DFT results

Formula & Space group & Theory & Density of states within about 0.4 eV of the Fermi level [states/eV per atom] \\
\hline
monoclinic Ag$_4$Cu$_5$Sn$_2$Sb & No. 8 & PBE+D3 & 0.281 \\